Simulation summary

With r2SCAN+rVV10, we obtain for the reaction MoCl5 → MoCl4* + Cl* at a full inhibitor layer of (dimethylamino)trimethylsilane (bound by SiMe3(NMe2) → SiC5H14N* + ½ H2; 1.9 per nm²), less one molecule per cell, on clean c-TaN(100), distorted (1.54 nm² cell) (remark: its electronic state is in doubt; the ideal slab's distortion is peculiar to this cell) a Bader charge of the reacting Ta atom at the transition state of 1.95 e, a Bader charge of the reacting N atom at the transition state of -1.77 e, a Bader charge of the reacting Mo atom at the transition state of 1.15 e and a Bader charge of the reacting Cl atom at the transition state of -0.64 e.